{"formula": "otherwise H-covered Si(001)-2×1", "case": "reaction H2S(g) → SH* + H* (dissociative adsorption) at the two atoms of one dimer (bare Si and bare Si), 2.36 nm² cell", "xc": "RPBE//r2SCAN+rVV10", "remark": "not checked against measurements", "adsorption energy prior to reaction, negative for binding [eV]": -0.30, "E(product) − E(separated reactants) [eV]": -2.18}
{"formula": "H-terminated Si(001)-(2×1) apart from the reaction site, with one subsurface Ge atom directly below the reaction site", "case": "reaction SiH2Cl2(g) → SiH2Cl* + Cl* (dissociative adsorption) at the two atoms of one dimer (bare Si and bare Si), 2.36 nm² supercell", "xc": "RPBE//r2SCAN+rVV10", "remark": "not checked against measurements", "adsorption energy prior to reaction, negative for binding [eV]": 0.13, "E(product) − E(separated reactants) [eV]": -1.65}
{"formula": "bare Al2O3(0001) (α phase)", "case": "reaction HfCl4 → HfCl3* + Cl* (dissociative adsorption), 1.37 nm² supercell", "xc": "ωB97M-V//r2SCAN+rVV10", "remark": "not checked against measurements", "adsorption energy prior to reaction, negative for binding [eV]": -4.48, "E(product) − E(separated reactants) [eV]": -4.19, "reaction energy at the most stable site found, from separated reactants to product [eV]": -4.57}
{"formula": "bare Ru(0001) surface", "case": "etch step CCl4(g) → CCl3 (on 2 Ru) + Cl (on 3 Ru), where the CCl3 is held only through its Cl, with no bond from its C to the surface (CCl4 breaking its C-Cl bond), 1.01 nm² supercell", "xc": "r2SCAN+rVV10", "remark": "not checked against measurements", "pre-reaction adsorption energy, negative for a bound state [eV]": -1.63}
{"formula": "unmodified (10-10) surface of B4-type (wurtzite) ZnO", "case": "ligand transfer O* + NbF5 → O-NbF4* + F*, which hands F to a top Zn atom (originally bonded to 3 O), 1.34 nm² supercell", "xc": "rev-vdW-DF2//r2SCAN+rVV10", "remark": "not checked against measurements", "pre-reaction adsorption energy, negative for a bound state [eV]": -2.35, "energy of the product relative to the separated reactants [eV]": -2.07}
{"formula": "pristine amorphous InGaZnO4 surface", "case": "etch step *GaCl2 + *O + HCl(g) → *GaCl2-Cl + *O-H (HCl splitting its H-Cl bond; once the site has reacted with 2 HCl), 1.16 nm² supercell", "xc": "ωB97M-V//r2SCAN+rVV10", "remark": "not checked against measurements; one patch of a glass that a learned potential made", "pre-reaction adsorption energy, negative for a bound state [eV]": -0.72}
{"formula": "α-cristobalite SiO2(101) with 4.9 single silanols per nm²", "case": "etch step (*O)2TiF2 + H2O(g) → (*O)TiF2(OH) + *OH (H2O breaking the Ti-O back bond; once the site has reacted with 1 HF; Ti in place of the reacting Si atom; the site also has a dative bond to *OH), 1.63 nm² cell", "xc": "HSE06-D3(BJ)//r2SCAN+rVV10 with a ωB97M-V cluster correction", "remark": "not checked against measurements", "pre-reaction adsorption energy (negative = favorable) [eV]": -0.68, "energy change on forming the product from the separated reactants [eV]": 0.09}
{"formula": "Ge(111) with one Cl bonded to every outermost Ge atom", "case": "etch step (*Ge)GeCl3 + HCl(g) → *GeH + GeCl4(g) (HCl breaking the last Ge-Ge back bond; once the site has reacted with 2 HCl), 1.25 nm² supercell", "xc": "r2SCAN+rVV10", "remark": "not checked against measurements; includes the strain of a crowded layer", "pre-reaction adsorption energy, negative for a bound state [eV]": -0.18}
{"formula": "clean GaN(10-10)", "case": "reaction SiH4(g) → SiH3* + H* (dissociative adsorption; SiH3 goes to the N atom and H to the Ga atom) at two top atoms that surface each other across a trough (bare Ga and bare N), 1.32 nm² cell", "xc": "rev-vdW-DF2//r2SCAN+rVV10", "remark": "not checked against measurements", "adsorption energy prior to reaction, negative for binding [eV]": -0.41, "E(product) − E(separated reactants) [eV]": -1.61}
{"formula": "H-covered 4H-SiC(000-1) with bilayer steps, apart from the reacting sites", "case": "reaction SiH4(g) → SiH3* + H* (dissociative adsorption; SiH3 goes to the Si atom and H to the C atom) at an atom of a step's edge and the lower terrace's nearest (bare Si and bare C), 2.62 nm² supercell", "xc": "rev-vdW-DF2//r2SCAN+rVV10", "remark": "not checked against measurements", "adsorption energy prior to reaction, negative for binding [eV]": -0.24, "E(product) − E(separated reactants) [eV]": -3.35}
{"formula": "GaP(001)-2×2:H", "case": "reaction PH3(g) + H* → PH2* + H2(g) (exchange with a surface group; the molecule's H atom bonds to the surface group's H atom, and the rest of the molecule stays on the surface) at a surface P atom, dimers with one H each, 1.18 nm² simulation cell", "xc": "r2SCAN+rVV10", "remark": "not checked against measurements", "adsorption energy prior to reaction, negative for binding [eV]": -0.31, "energy of reaction between isolated reactants and isolated products [eV]": 0.39, "reaction energy from separated reactants to adsorbed products, before desorption [eV]": 0.35, "energy of desorption of the gaseous product [eV]": 0.04}
{"formula": "β-Si3N4(0001) with 6.0 NH2 and 6.0 NH per nm²", "case": "reaction N-H* + SiMe(NMe2)3 → N-SiMe(NMe2)2* + HNMe2 (first ligand exchange), 1.50 nm² cell", "xc": "r2SCAN+rVV10", "remark": "not checked against measurements", "adsorption energy prior to reaction, negative for binding [eV]": -0.66, "energy of reaction between isolated reactants and isolated products [eV]": -0.39, "reaction energy from separated reactants to adsorbed products, before desorption [eV]": -0.75, "energy of desorption of the gaseous product [eV]": 0.36}
{"formula": "hydroxyl-covered β-Ga2O3(010) surface bearing 5.8 terminal and 5.8 bridging OH groups nm⁻²", "case": "reaction OH* + CF3COOH → O2CCF3* + H2O (surface group's replacement), 1.37 nm² supercell", "xc": "rev-vdW-DF2//r2SCAN+rVV10", "remark": "not checked against measurements", "adsorption energy prior to reaction, negative for binding [eV]": -0.97, "energy of reaction between isolated reactants and isolated products [eV]": -0.45, "overall reaction energy at the best site found, separated reactants to separated products [eV]": -0.55, "reaction energy from separated reactants to adsorbed products, before desorption [eV]": -1.23, "energy of desorption of the gaseous product [eV]": 0.78}
{"formula": "hydroxylated rutile SnO2(110), with 4.7 terminal OH and 4.7 bridging OH per nm²", "case": "reaction O-H* + GaEt3 → O-GaEt2* + C2H6 (first ligand exchange), 1.29 nm² cell", "xc": "r2SCAN+rVV10", "remark": "not checked against measurements; sensitive to the slab's thickness", "adsorption energy prior to reaction, negative for binding [eV]": -1.04}
{"formula": "fluorinated bixbyite In2O3(111) with 3.4 F/nm²", "case": "ligand transfer F* + Sn(acac)2 → acac* + SnF(acac), which hands acac to a top In atom (originally bonded to 3 O and 3 F), 1.78 nm² supercell", "xc": "rev-vdW-DF2//r2SCAN+rVV10", "remark": "not checked against measurements", "pre-reaction adsorption energy, negative for a bound state [eV]": -1.09, "reaction energy from the separated reactants to the adsorbed products, before desorption [eV]": -1.39, "overall reaction energy for the lowest-energy surface structure found, separated reactants to separated products [eV]": -0.42}
{"formula": "bare Cu(111) surface", "case": "etch step HCl(g) → Cl (on 3 Cu) + H (on 3 Cu) (HCl breaking its H-Cl bond), 0.88 nm² supercell", "xc": "r2SCAN+rVV10", "remark": "not checked against measurements", "pre-reaction adsorption energy, negative for a bound state [eV]": -0.24, "energy of the product relative to the separated reactants [eV]": -1.65}